First-principles data

| Crystal | System | Theory | Remark | Result |
|---|---|---|---|---|
| SiF(OH)⁺ formation from gas-phase SiF2(OH) (e⁻ + SiF2(OH) → SiF(OH)⁺ + F + 2e⁻) | - | B2GP-PLYP-D3(BJ)//ωB97X-D3(BJ) | not checked against measurements | thermochemical reaction threshold ΔE(0 K) 14.29 eV |
| non-crystalline SiO2 with 4.1 surface OH groups per square nanometer | H2O adsorbed on a full inhibitor layer of benzotriazole (bound by benzotriazole + OH* → C6H4N3* + H2O; 2.1 per nm²), 1.45 nm² periodic slab, gas held at 10 Pa | transition-state theory on rev-vdW-DF2//r²SCAN+rVV10 | r2SCAN+rVV10 missed its lab check on layers' densities and losses; one patch of a glass that a learned potential made; the slab has a lower form | log10(equilibrium coverage) of the molecularly adsorbed species at 250 °C, as a fraction of sites and with reactions neglected -6.7 |
| gas-phase reaction Ba(acac)2 + H2O → Ba(OH)(acac) + Hacac | acac: acetylacetonato | CCSD(T)//PBE0-D3(BJ) | not checked against measurements | ΔrH(298 K) 107.7 kJ mol⁻¹ |
| Re at the Σ13 (431)[-111] symmetric tilt grain boundary in bcc Mo | areal solute density 1/1.01 nm⁻² | r2SCAN meta-GGA | not checked against measurements | free-surface segregation energy, ΔE_seg^FS, relative to substitutional solute in bulk Mo, with the solute where cleavage leaves it (negative = segregation favored) 0.04 eV |
| reaction Ru(CH2CHCH2)2(cod)* → Ru(CH2CHCH2)(CH2CCH2)(cod)* + H* on Ru(0001) | cod: 1,5-cyclooctadiene | rev-vdW-DF2 | it probably has a faster way to split | C-H bond length in the transition state (breaking bond) 1.38 Å; abs(ν_imag) at the TS, rigid slab 453 1/cm; net adsorbate charge at the transition state from Bader analysis -0.37 e; ΔZPE‡ (forward) -0.29 eV |
| H3PO4-induced splitting of the Si–N bond in a water-solvated silicon nitride cluster (Si(NH2)2(OH)-NH2) | explicit solvation by 3 further H2O, 1 mol dm⁻³ etchant, by an associative mechanism | ωB97M-V/C-PCM//B3LYP-D4 | this method missed its lab check; the change with temperature is unreliable; ωB97M-V's Si-N barriers are far below those from measured etch rates | log10 of the per-bond transition state theory rate in s⁻¹ at 80 °C in 1 M etchant 7.0; log10 of the per-bond transition state theory rate in s⁻¹ at 160 °C in 1 M etchant 8.3 |
| neutral Ga atom interacting with a neutral Se atom in vacuum | lowest electronic state found, relative to the separated-atom limit | scalar-relativistic MP2 | not checked against measurements | two-body interaction energy at 1.1 Å separation 66.67 eV; two-body interaction energy at 1.2 Å separation 41.70 eV; two-body interaction energy at 1.3 Å separation 25.65 eV; two-body interaction energy at 1.4 Å separation 15.08 eV; two-body interaction energy at 1.5 Å separation 8.067 eV; two-body interaction energy at 1.6 Å separation 3.454 eV |
| amorphous In-Zn mixed oxide with a molar In-to-Zn ratio of 1:5 | Zn atom (bonded to 4 O; 2.93 Å from the defect) at an O vacancy (charge +2; the missing O was bonded to 3 In; nearest metals In at 2.1 Å, In at 2.3 Å, In at 2.9 Å, Zn at 2.9 Å and Zn at 3.1 Å) | r2SCAN meta-GGA | such values missed their lab check; a learned potential made the glass; includes a lasting rearrangement of the glass | ⁶⁷Zn NQCC (C_Q) -21.3 MHz; asymmetry parameter η of the electric field gradient tensor 0.78 |
| gas-phase reaction W(NtBu)2(OiPr)2 → W(NtBu)2H(OiPr) + Me2CO | - | ωB97M-V//PBE0-D3(BJ) | not checked against measurements | ΔrH(298 K) 140.1 kJ mol⁻¹; Gibbs free energy change of the reaction at 298 K and 1 bar 81 kJ mol⁻¹; Gibbs free energy change of the reaction at 500 K and 1 bar 40 kJ mol⁻¹; Gibbs free energy change of the reaction at 700 K and 1 bar -2 kJ mol⁻¹ |
| clean Cu(111) | reaction C5H9O2* + H2 → tBuCOOH + H* at a full inhibitor layer of pivalic acid (bound by tBuCOOH → C5H9O2* + ½ H2; 3.4 per nm²), A = 1.48 nm² per cell | rev-vdW-DF2//r²SCAN+rVV10 | r2SCAN+rVV10 missed its lab check on layers' densities and losses | barrier height measured from the adsorbed state 0.69 eV; saddle-point energy relative to the isolated reactants 0.56 eV; reaction energy before product desorption, relative to the separated reactants 0.02 eV; energy of the separated products relative to the separated reactants 0.40 eV; ΔE_des (gaseous product) 0.38 eV |
| Si-terminated CoSi2(111) with one Co atom 3.8 Å below the surface replaced by Ni | - | RPBE on rescaled rev-vdW-DF2 geometries | the same calculation in rev-vdW-DF2 missed its lab check on pure metals; the thin clean slab is slightly more stable with its upper planes slid | substitution energy (Ni taken from ferromagnetic solid Ni, Co returned to ferromagnetic solid Co) 0.02 eV |
| vacancy-compensated Al-doped Pca2₁ Hf0.5Zr0.5O2, Al on 6.25% of cation sites and vacancies on 1.56% of O sites | (001) thin film under -3% epitaxial strain, equal biaxial, one Hf15Zr15Al2O63 SQS supercell, single-domain, Cartesian 1 along the longest lattice vector of the polar cell, 3 along +P with fluorite as the zero of polarization | r²SCAN+rVV10 | not checked against measurements | elastic stiffness constant C11 446 GPa; elastic stiffness constant C22 414 GPa; elastic stiffness constant C33 447 GPa; elastic stiffness constant C23 166 GPa; elastic stiffness constant C13 137 GPa; elastic stiffness constant C12 212 GPa |
| gas-phase reaction between WOF4 and SiCl2 yielding the insertion product WO(SiCl2F)F3 | - | ωB97X-D3(BJ) | - | distance between the W and F atoms of the reacting bond in the first reactant 1.85 Å; Mayer bond order of the reacting W-F bond in the first reactant 1.02; Hirshfeld charge of W in the first reactant 1.01 e |
| amorphous InGaZnO4 | Zn atom (bonded to 5 O at 1.94 to 2.16 Å), defect-free, quenched sample 2 | LAK on r²SCAN geometries | such values missed their lab check; a learned potential made the glass | ⁶⁷Zn NQCC (C_Q) -20.3 MHz |
| electron-induced dipolar dissociation of gaseous IrHF3 into F⁻ and IrHF2⁺ | - | PBE0-D3(BJ)//ωB97X-D3(BJ) | not checked against measurements | thermochemical reaction threshold ΔE(0 K) 9.87 eV |
| amorphous Si3N4 with 4.3 NH2 and 4.3 NH per nm² | reaction N-H* + Ti(NMe2)4 → N-Ti(NMe2)3* + HNMe2 (Ti(NMe2)4 = tetrakis(dimethylamido)titanium) at a full inhibitor layer of acetic acid (bound by AcOH + NH2* → C2H3O2* + NH3; 4.3 per nm²), 1.16 nm² cell | ωB97M-V//r²SCAN+rVV10 | not checked against measurements; its edge-sharing tetrahedra may be unusually reactive; one patch of a glass that a learned potential made; the slab has a lower form | saddle-point energy relative to the isolated reactants 0.66 eV; barrier height measured from the adsorbed state 1.65 eV; change in transition-state energy due to the inhibitor (inhibited − uninhibited, most favorable site on each) 1.00 eV; reaction energy before product desorption, relative to the separated reactants 0.24 eV; energy of the separated products relative to the separated reactants 0.19 eV |